{"formula": "Pt5LaSb", "sg": "#148", "xc": "r2SCAN meta-GGA", "interband part of Im ε(ω) at a photon energy of 0.5 eV": 50, "interband part of Im ε(ω) at a photon energy of 0.75 eV": 51, "interband part of Im ε(ω) at a photon energy of 1 eV": 51, "interband part of Im ε(ω) at a photon energy of 1.25 eV": 39, "interband part of Im ε(ω) at a photon energy of 1.5 eV": 35, "interband part of Im ε(ω) at a photon energy of 2 eV": 27}
{"formula": "Rh5RuNi2", "sg": "#139", "xc": "r2SCAN meta-GGA", "volume-normalised absorption cross-section of a small spherical particle in water over 400–700 nm [μm²/μm³]": 7.9, "volume-normalised absorption cross-section of a small spherical particle in water over 700–1350 nm [μm²/μm³]": 1.9}
{"formula": "BaRbF6", "sg": "#200", "xc": "r2SCAN meta-GGA", "conduction-band density-of-states effective mass [m₀]": 31, "effective DOS N_c (T = 300 K) [per cm³]": 4.4e+21, "separation between the lowest conduction band and the next one of the same spin [eV]": 0.00, "effective mass of a hole (m*_h) [m₀]": 29, "DOS effective mass m*_DOS (holes) [m₀]": 21, "effective density of states for holes at T = 300 K [per cm³]": 2.3e+21}
{"formula": "PbCuLa", "sg": "#194", "xc": "r2SCAN meta-GGA", "450 nm reflectance [%]": 42, "550 nm reflectance [%]": 45, "633 nm reflectance [%]": 45, "650 nm reflectance [%]": 47}
{"formula": "Mn2HfSi2", "sg": "#139", "xc": "r2SCAN meta-GGA", "elastic stiffness constant C11 [GPa]": 244, "elastic stiffness constant C12 [GPa]": 162, "elastic stiffness constant C13 [GPa]": 99.6, "elastic stiffness constant C33 [GPa]": 271, "elastic stiffness constant C44 [GPa]": 112, "elastic stiffness constant C66 [GPa]": 144}
{"formula": "LuLa2Si2", "sg": "#127", "xc": "r2SCAN meta-GGA", "formation energy from the elements [eV/atom]": -0.8}
{"formula": "EuSrI2F2", "sg": "#99", "xc": "r²SCAN+rVV10", "CBM effective mass [m₀]": 0.61}
{"formula": "AuNi4N", "sg": "#15", "xc": "r2SCAN meta-GGA", "DOS at the Fermi level (SOC included) [per eV per atom]": 0.67}